When Zn-decorated Σ11 (113)[11̄0] STGB of FCC Rh (dopant on Rh site, 2.78 dopant atoms/nm²) is calculated with DFT (r2SCAN), the smallest distance between an zinc atom and any rhodium atom is 2.52 Å, the Bader charge on the zinc solute is 0.49 e and the Δδn (normal expansion, relative to clean GB) is -0.01 Å.